{"compound": "Co3Mo", "space_group": "R-3m, rhombohedral", "method": "BEEF-vdW", "density of electronic states g(E) within roughly 0.4 eV on either side of the Fermi level [states/eV per atom]": 0.936, "near-EF spin polarization [%]": -5.39, "largest on-site spin moment [μ_B]": 0.481}